Computed values

formula, symmetry, system, theory, result
SnZrHfS6, Cm, -1% isotropic strain within the (001) plane, CAM-B3LYP, calculated minimum direct energy gap 5.219 eV
Sn2CdZnLa3, Imm2, -, HSE06 hybrid DFT, mean atomic volume 30.0 Å3/atom